We ran M06-SX on tetragonal hafnia and found that its computed E_gap is 6.87 eV. In experiments on HfO2 (phase not stated), the band gap is 5.68 eV (approximate value).
We ran DFT-HSE06 on a (11-20)-oriented SrPb2Te3 surface (P-3m1) (11.5 Å thin film) and found that its computed E_gap is 1.37 eV.
We ran DFT-r2SCAN on the (101) surface of NiCuIn4 (P4/mmm) (7.1 Å film) and found that its computed E_gap is 0.00 eV.
We ran DFT-r2SCAN on Ba2PbBr3I3 (P-62m) and found that its computed E_gap is 3.27 eV.
When a (110) film of PdAl (about 10 Å thick, with Zn for the outermost Al) is calculated with DFT-HSE06, the computed E_gap is 0.00 eV.
When a (1 0 1)-oriented Ta5Rh4Pd surface (P4/mmm) (11.2 Å thin film) is calculated with vdW-DF3-opt2, the computed E_gap is 0.00 eV.
When a (1 0 1)-oriented Ta2VMo3 surface (P4/mmm) (9.0 Å thin film) is calculated with HSEsol, the computed E_gap is 0.00 eV.
When GaAl4N2As3 (R3m) is calculated with HISS, the computed E_gap is 0.00 eV.
When LiAl3Cu12 (Im-3m) is calculated with DFT-r2SCAN, the computed E_gap is 0.00 eV.
We ran AM05 on Ba4Se3Te (Pmmm) and found that its computed E_gap is 1.74 eV.
When Cu2VSe3S (Cm) is calculated with rev-vdW-DF2, the computed E_gap is 0.00 eV.
When the (010) surface of InGa3PSb3 (P1) (10.7 Å film) is calculated with SCAN+rVV10, the computed E_gap is 0.66 eV.